Cs2RbAu3Bi2 (R-3m) by r2SCAN+rVV10 → VB1–VB2 splitting 0.13 eV
C18H16FN (P-1) by r2SCAN+rVV10 → VB1–VB2 splitting 0.08 eV
cubic perovskite CsCaCl3 (Pm-3m) by r2SCAN+rVV10 → VB1–VB2 splitting 0.00 eV
ordered Cd0.5Zn0.5Se (I-42d) by r2SCAN+rVV10 → VB1–VB2 splitting 0.00 eV
Bi2MgO4 (P42/mbc) by r2SCAN meta-GGA → VB1–VB2 splitting 0.00 eV
C38H36 (P-1) by r2SCAN+rVV10 → VB1–VB2 splitting 1.08 eV
Rb2K3NpO6 (C2/m) by r2SCAN meta-GGA → VB1–VB2 splitting 0.01 eV
C10H11BrClNO3 (P21) by r2SCAN+rVV10 → VB1–VB2 splitting 0.00 eV
Zn2(BO3)(OH) (P21) by r2SCAN meta-GGA → VB1–VB2 splitting 0.01 eV
RbLu(SeO4)2 (C2/m) by r2SCAN meta-GGA → VB1–VB2 splitting 0.00 eV
Rb2SnIBr5 (I4mm) by r2SCAN+rVV10 → VB1–VB2 splitting 0.00 eV
Y3BiO7 (Cmcm) by r2SCAN meta-GGA → VB1–VB2 splitting 0.05 eV
C7H6O2 (P21/c) by r2SCAN+rVV10 → VB1–VB2 splitting 0.00 eV
C2H4CdCl2N4 (P21/c) by r2SCAN+rVV10 → VB1–VB2 splitting 0.00 eV
hexagonal LaCl3 by r2SCAN+rVV10 → VB1–VB2 splitting 0.00 eV
CaZn(AsO4)F (C2/c) by r2SCAN meta-GGA → VB1–VB2 splitting 0.03 eV
Cs3GaTe3 (C2/m) by r2SCAN+rVV10 → VB1–VB2 splitting 0.04 eV
K2CdI2F2 (I4/mmm) by r2SCAN+rVV10 → VB1–VB2 splitting 0.00 eV
SrPt3O6 (Cmmm) by r2SCAN meta-GGA → VB1–VB2 splitting 0.22 eV
PrTbO2Br2 (P4mm) by r2SCAN+rVV10 → VB1–VB2 splitting 0.00 eV
ordered BaZr0.125Ti0.875O3 (I4mm) by r2SCAN meta-GGA → VB1–VB2 splitting 0.03 eV
TlH3F4 (R-3c) by r2SCAN meta-GGA → VB1–VB2 splitting 1.27 eV
Rb2Pt(OH)6 (P-3) by r2SCAN+rVV10 → VB1–VB2 splitting 0.09 eV
Ca2SnO4 (Pbam) by r2SCAN meta-GGA → VB1–VB2 splitting 0.00 eV